Simulation summary

transition-state theory on rev-vdW-DF2//r2SCAN+rVV10 gives the reaction O-H* + SiH(NMe2)3 → O-SiH(NMe2)2* + HNMe2 (SiH(NMe2)3 = tris(dimethylamino)silane) on methylated amorphous SiO2 with 2.8 Si-CH3/nm² and 1.4 OH/nm² (model of SiOCH) (supercell area 1.45 nm², p_gas = 10 Pa) (remark: this method missed its lab check on sticking probabilities; a higher saddle may lie on the way; one patch of a glass that a learned potential made; the slab may have a lower form) a log10 of the site-normalised net rate (s⁻¹) at 150 °C, parallel reactions not considered of -0.6, a log10 of the site-normalised net rate (s⁻¹) at 250 °C, parallel reactions not considered of -1.1, a log10 of the site-normalised net rate (s⁻¹) at 350 °C, parallel reactions not considered of -1.5 and a log10 of the site-normalised net rate (s⁻¹) at 450 °C, parallel reactions not considered of -1.7.